With DFT (r2SCAN), we obtain for Nd2V2O4(SeO3)4·H2O [C2/c] a mean net atomic charge of Nd from Bader analysis of 2.34 e, a mean net atomic charge of V from Bader analysis of 2.28 e, a mean net atomic charge of H from Bader analysis of 0.62 e, a mean net atomic charge of Se from Bader analysis of 2.12 e and a mean net atomic charge of O from Bader analysis of -1.12 e.
With DFT (r2SCAN), we obtain for Sr<sub>3</sub>Au<sub>2</sub>In<sub>7</sub> [R-3m] a mean net atomic charge of Sr from Bader analysis of 1.33 e, a mean net atomic charge of Au from Bader analysis of -0.97 e and a mean net atomic charge of In from Bader analysis of -0.29 e.
With r²SCAN+rVV10, we obtain for BaAg<sub>2</sub>SiSe<sub>2</sub>S<sub>2</sub> [C2] a mean net atomic charge of Ag from Bader analysis of 0.34 e, a mean net atomic charge of Ba from Bader analysis of 1.51 e, a mean net atomic charge of Si from Bader analysis of 2.48 e, a mean net atomic charge of Se from Bader analysis of -1.07 e and a mean net atomic charge of S from Bader analysis of -1.26 e.
Calculations on C10H4O9Sr2 [C2/c] with r²SCAN+rVV10 yield a mean net atomic charge of Sr from Bader analysis of 1.71 e, a mean net atomic charge of H from Bader analysis of 0.36 e, a mean net atomic charge of C from Bader analysis of 0.69 e and a mean net atomic charge of O from Bader analysis of -1.30 e.
With r²SCAN+rVV10, we obtain for CoV<sub>2</sub>Te<sub>6</sub> [C2/m] a mean net atomic charge of Co from Bader analysis of 0.15 e, a mean net atomic charge of V from Bader analysis of 1.11 e and a mean net atomic charge of Te from Bader analysis of -0.39 e.
With DFT (r2SCAN), we obtain for Ca<sub>2</sub>PdSi<sub>3</sub> [P6/mmm] a mean net atomic charge of Ca from Bader analysis of 1.42 e, a mean net atomic charge of Pd from Bader analysis of -1.15 e and a mean net atomic charge of Si from Bader analysis of -0.56 e.
With DFT (r2SCAN), we obtain for LaVAs3 [Pbcm] a mean net atomic charge of La from Bader analysis of 1.58 e, a mean net atomic charge of V from Bader analysis of 1.09 e and a mean net atomic charge of As from Bader analysis of -0.89 e.
Calculations on Ta8Mo [I4/mmm] with DFT (r2SCAN) yield a mean net atomic charge of Ta from Bader analysis of 0.08 e and a mean net atomic charge of Mo from Bader analysis of -0.63 e.